According to HISS, Ge1 Pb3 Se4 (P4/mmm, No. 123) has a me* of 0.15 m0.
According to r2SCAN+rVV10, CsNaMg2SbAs (Imm2) has a me* of 0.17 m0.
According to DFT-PBEsol, Ba1 Sn2 Sr1 Te4 (P2/m, No. 10) has a me* of 0.19 m0.
According to DFT-r2SCAN, MgCdZn4S6 (P3m1) has a me* of 0.21 m0.
At the DFT-HSE06 level, Ag1 Na1 Te1 (Cmme, No. 67) shows a me* of 0.39 m0.
At the rMS-RPBEl level, Ba1 S2 Zn1 (R-3m, No. 166) shows a me* of 0.44 m0.
According to rVV10, LiScNiPb (F-43m) has a me* of 1.14 m0.
According to optPBE-vdW, Al2 Br1 I1 (C2/m, No. 12) has a me* of 0.54 m0.